orthorhombic IrGe(001)/cubic YPt3(100) interface by r²SCAN+rVV10 → work of separation 3.40 J/m², shortest distance across 2.40 Å, contact potential -0.51 eV
413 MAX phase AlTi4N3(0001)/rosiaite-type PbSb2O6(11-20) interface by r²SCAN+rVV10 (remark: this method failed a lab check: work of separation) → work of separation 4.79 J/m²